orthorhombic La2Pt3AuSi4 [Amm2] | PET-OMat-S (machine-learned potential) | formation energy from the elements -0.96 eV atom⁻¹
monoclinic Sn2SiGeS4Se4 [C2] | MACE-MPA-0 (machine-learned potential) | formation energy from the elements -0.37 eV atom⁻¹
rutile WO2 [P42/mnm] | BLYP (remark: doubtful: it includes the strain energy of another functional's geometry) | formation energy from the elements -2.00 eV atom⁻¹ [lab value: WO2 (P21/c): formation enthalpy -570 kJ/mol, or -1.97 eV/atom (298 K)]
Cu6BrCl5 [P31m] | DFT (LDA) | formation energy from the elements -0.52 eV atom⁻¹
orthorhombic TaW3Mo2 [Amm2] | DFT-PBE (remark: doubtful: it includes the strain energy of another functional's geometry) | formation energy from the elements -0.07 eV atom⁻¹
rhombohedral InGa2Al2As5 [R3m] | DFT-PBE (remark: doubtful: it includes the strain energy of another functional's geometry) | formation energy from the elements -0.35 eV atom⁻¹
monoclinic InGa3N4 [Cm] | PET-OMAD-S+D3(BJ) (machine-learned potential) | formation energy from the elements -0.48 eV atom⁻¹
orthorhombic BN [Fmm2] | DFT-r2SCAN (remark: doubtful: it includes the strain energy of another functional's geometry) | formation energy from the elements -1.37 eV atom⁻¹ [lab value: BN (phase not stated): formation enthalpy -252.3 kJ/mol, or -1.307 eV/atom (298 K)]